DFT results

Formula & Symmetry & System & Theory & Remark & ρab (phonon-limited, 300 K) [μΩ-cm] & e-ph resistivity at 300 K (I ∥ c) [μΩ-cm] & λep & Electron mean free path at 300 K [nm] \\
\hline
TiMoSi4 & P4/mmm, tetragonal & - & PBEsol & - & 18.50 & 27.49 & 0.388 & 8.676 \\
MgLaIr2Ge2 & P-3m1, trigonal & - & r²SCAN & - & 25.90 & 42.66 & 0.538 & 4.919 \\
Mo2P3 & P-6m2, hexagonal & - & r²SCAN & - & 16.96 & 351.8 & 0.192 & 12.54 \\
Ta4Al & I4/m, tetragonal & - & r²SCAN & - & 55.14 & 36.73 & 0.494 & 3.847 \\
MoRhP & P-62m, hexagonal & - & r²SCAN & doubtful & 89.26 & 85.97 & 0.356 & 3.827 \\
TaNi2B2 & I4/mmm & on the lattice of HfNi2B2 & r²SCAN & - & 30.11 & 10.80 & 0.404 & 5.824 \\
CaY2SnN & P4/mmm & - & r²SCAN & - & 36.38 & 38.80 & 0.314 & 6.279 \\
ZrV3B8 & P6/mmm, hexagonal & - & r²SCAN & - & 8.831 & 19.50 & 0.298 & 10.62 \\